Q: What does DFT-PBE give for Mg3SSeTe (Imm2, orthorhombic)?
A: The K_0 is 44 GPa.

Task: estimate the DFT-r2SCAN result for Mo5W2 (C2/m, monoclinic) (at 5 GPa).
Answer: longest W bond length in the first coordination shell 2.728 Å and relative volume change -1.681 %

Task: estimate the DFT (LDA) result for In2Ga2SSe3 (P3m1).
Answer: hole effective mass (harmonic mean over directions) 0.315 mₑ

Task: estimate the DFT (LDA) result for AlGaN2 (P3m1, trigonal).
Answer: calculated min. direct gap 2.917 eV

Task: estimate the rev-vdW-DF2 result for Ga2Ge2Te5 (P-3m1, trigonal) (+2% biaxial strain in the (0001) plane, other dimensions held).
Answer: mean distance to the closest neighbouring atom 2.868 Å, minimum first-shell coordination distance d_min of Ga 2.774 Å and longest Ga bond length in the first coordination shell 3.131 Å

Task: estimate the DFT-PBEsol result for Au3Ni3Sn2 (Pm, monoclinic) (remark: doubtful: it includes the strain energy of another functional's geometry).
Answer: formation energy from the elements -0.06 eV per atom

Q: What does DFT-PBEsol give for BrI2PbRb (Pmmm, orthorhombic) (at 2 GPa)?
A: The hole effective mass (harmonic mean over directions) is 0.305 mₑ.

Q: What does DFT-r2SCAN give for AlCoNi (F-43m, cubic)?
A: The ρ is 5.888 g/cc, the mean distance to the closest neighbouring atom is 2.366 Å, the lattice parameter a is 5.464 Å and the mean distance between the nickel site and the 8 closest atoms is 2.366 Å.